1. Sc3HfIr12 [P4/mmm, tetragonal]: DFT-r2SCAN field gradient Vzz (Hf) -0.88 ×10²¹ V/m², quadrupole coupling size (Hf) 71.9 MHz, highest NQR line (Hf) 15.4 MHz
2. 6H-ZnS, holes in the valence band: r²SCAN + SOC Seebeck coefficient at 600 K (doping 1e+21 per cm³) 114 μV/K